Computed values

When an atomically thin sheet of MoSeTe is calculated with DFT (LDA) (remark: doubtful), the conduction band minimum below the vacuum level is 3.6 eV.